Calculations on C49 zirconium disilicide (uniaxial [100] strain of +2.25%) with r2SCAN meta-GGA (remark: doubtful: the k-mesh, or the interpolation on it, may be too coarse) yield a near-Fermi-level density of states (DOS, window half-width ≈ 0.2 eV) of 0.252 states/eV per atom. Calculations on Pb₂TiTaO₆ (lead titanium tantalum oxide) (space group P4/mmm) with DFT (PBEsol) yield an atomic volume of 12.7 A^3/atom. With r2SCAN meta-GGA, we obtain for WSn₂ intermetallic (space group Fddd) an atomic volume of 20.9 A^3/atom. Experiment gives unstrained MnS (α, Fm-3m) an ordered moment of 5 μB (for Mn, low temperature, neutron diffraction). With PBEsol+SOC, we obtain for manganese monosulfide (space group P4₂/mnm) (in the unit cell of CdS) a maximum site-projected spin moment of 4.415 μ_B and a maximum on-site orbital magnetic moment (absolute value) of 0.002 μ_B.